DFT results

Calculations on thermal ALD of Ir on Ir(111) from IrCp(CO)2, then H2O2 (doses: 10 Pa for 2 s then 100 Pa for 10 s, with 5 s purges) with a mean-field microkinetic model on rev-vdW-DF2 (worse than guessing on published processes) (remark: this model missed its lab check; the precursor already loosens a ligand as it lands; the model has no sink for the precursor's carbon, so any that stays limits growth; etching; that may be false, as this functional puts deposition too far uphill; the outcome rests on a by-product's vapour pressure, which is very unsure; etching may be this functional's error) yield a net Ir deposition per ALD cycle at 400 °C of -2.7 atoms/nm².